First-principles data

crystal & symmetry & case & functional & remark & calculated bandgap energy [eV] & observed \\
\hline
Cd2Si2As3P & C2 & - & evGW@r2SCAN & - & 1.73 & - \\
CdSiSb2 & - & film with its surfaces parallel to the (110) planes, about 9 Å thick (on the ordered crystal's own axes), with Bi for the outermost Sb & HISS & - & 0.75 & - \\
monoclinic Ru4NiAl2Ge3 & Cm & - & HSE & - & 0.00 & - \\
monoclinic ordered In0.5Ga0.5S & C2/c & (001) slab, 11.9 Å film & HISS & - & 1.96 & - \\
monoclinic ScMoO4F & C2/m & (110) slab, 10.5 Å film & MS0 & - & 4.11 & - \\
MnFe6Al5 & Cmmm & - & HSE & - & 0.00 & - \\
trigonal RuCu2Al6 & P-3m1 & - & HSE & - & 0.00 & - \\
monoclinic Cs2ZnSnTe3Se & Cm & - & RS-DDH & - & 2.16 & - \\
hR24-tungsten triboride & - & (10-10) slab, 6.0 Å film & HSE & - & 0.00 & - \\
trigonal In3PSb2 & P-3m1 & - & HSE & - & 0.00 & - \\
tetragonal Ba2MgF6 & I4/mmm & - & HSE12s+SOC & - & 9.51 & - \\
Al8Si & I4/mmm & (101) surface, 14.4 Å film & HSE & - & 0.00 & - \\
monoclinic Cu2HgGeSSe3 & Cm & (010) slab, 16.1 Å film & LDA & - & 0.21 & - \\
NaFeGe2O6 pyroxene & - & - & HISS & not the ground state & 5.01 & - \\
tetragonal HfPd2Au & P4/mmm & (110) slab, 12.1 Å film & GGA-PBEsol & - & 0.00 & - \\
TiCo & Pnma & - & HSE & - & 0.00 & TiCo (Pm-3m): band gap 0 eV (a metal, no gap) \\
RhCu5 & - & (010) film, about 7 Å thick, with Ni for the outermost Cu & HSE12s & - & 0.00 & - \\
tetragonal WRh & P4/mmm & (101) slab, 4.5 Å film & GGA-PBEsol & - & 0.00 & bulk WRh (phase not stated): band gap 0 eV (a metal, no gap) \\
hexagonal MgSn5 & P-62m & (10-10) slab, 14.8 Å film & r²SCAN & - & 0.00 & - \\
tetragonal Ag2SnFCl5 & I4mm & - & HSE & - & 2.28 & - \\
Sc2Au2Zn3 & - & film with its surfaces parallel to the (100) planes, about 9 Å thick (on the ordered crystal's own axes), with Pt for the outermost Au & HSE & - & 0.00 & - \\
Hf3RhCu2 & - & film with its surfaces parallel to the (110) planes, about 9 Å thick ({110} on the underlying cubic axes), with Ag for the outermost Cu & vdW-DF3-opt1 & - & 0.00 & - \\
monoclinic As3Te4 & C2/m & - & rVV10 & - & 0.00 & - \\
Fe8InGaAl6 & Fmmm & - & MS1 & - & 0.00 & - \\